Calculated properties

PBE predicts that a sheet of W3S5Se has a computed band-gap energy of 1.95 eV.
r2SCAN gives Zr2HfN3 in Immm, No. 71 (-1% biaxial strain in the (100) plane) a largest N–ligand distance in the first coordination shell of 2.307 Å and a (100) out-of-plane strain of 0.670 %.